Relaxed structures from a DFT study of the aqueous cleavage of the Si-H bond of Si(SiH3)(OH)2-H (a cluster model of silicon) by acid hydrolysis with H3O⁺; 3 further explicit waters

They can include metastable forms and fragments. Learned potentials proposed many of the starting structures.

The reactants' complex (15 H, 6 O and 2 Si atoms, charge +1, singlet), relaxed in B3LYP-D4 in a continuum of water:
23
pbc="F F F"
O -1.405 -0.317 0.837
Si -0.789 1.13 1.36
O 0.862 1.037 1.591
Si -1.084 2.809 -0.254
H -1.426 1.373 2.674
O 0.245 -2.536 1.262
O -1.138 -0.828 -1.863
O 2.473 0.26 -0.505
O 1.151 -1.839 -1.034
H -0.461 -1.851 1.299
H 1.2 0.593 2.386
H -0.519 4.096 0.228
H -2.53 2.992 -0.545
H -0.39 2.415 -1.508
H -1.391 -0.497 -0.135
H 0.843 -2.202 -0.121
H -0.215 -3.39 1.284
H -1.08 -0.042 -2.431
H -1.77 -1.421 -2.3
H 1.987 0.611 0.28
H 3.382 0.101 -0.205
H 0.311 -1.486 -1.464
H 1.743 -1.008 -0.837

The products' complex (15 H, 6 O and 2 Si atoms, charge +1, singlet), relaxed in B3LYP-D4 in a continuum of water:
23
pbc="F F F"
O 0.066 0.086 1.769
Si -0.612 -0.789 0.563
O 0.394 -0.825 -0.766
Si -1.129 -2.91 1.406
H 2.998 -2.318 -0.511
O 0.963 1.657 -1.568
O -1.913 -0.006 -0.108
O -1.492 2.123 -1.87
O 1.338 2.427 0.899
H -1.834 1.95 -2.762
H -2.673 0.186 0.464
H 0.11 -3.576 1.885
H -2.082 -2.778 2.537
H -1.747 -3.735 0.337
H 0.886 0.673 -1.383
H 2.258 2.527 1.198
H 1.187 2.066 -0.666
H 2.519 -2.877 -0.308
H -1.8 1.37 -1.312
H -0.025 1.938 -1.779
H 0.896 3.257 1.145
H 0.506 0.941 1.55
H 1.186 -1.389 -0.721
